optB88-vdW gives Sn₃S₂Se₄ (C2/m, No. 12) ((100) in-plane biaxial strain of +1.5%) an energy relative to the unstrained cell of 2.320 meV/atom and a mean in-plane stress, positive in tension of 0.887 GPa.

PBEsol predicts that InScN₂ (R-3m, No. 166) (+3% biaxial strain parallel to (11-20), zero out-of-plane strain) (remark: doubtful) has an energy relative to the unstrained cell of 29.20 meV/atom.

SevenNet-l3i5 (machine-learned potential) predicts that GeSiO₄ (C2, No. 5) ((001) in-plane biaxial strain of -0.8%) has an energy relative to the unstrained cell of 0.440 meV/atom and a mean in-plane stress, positive in tension of -0.546 GPa.

PET-OMat-S (machine-learned potential) gives a free-standing 2D crystal of Mo₃TiS₆Se₂ (both in-plane lattice constants changed by +1%) an energy relative to the unstrained cell of 2.234 meV/atom and a mean in-plane stress, positive in tension of 1.178 N/m.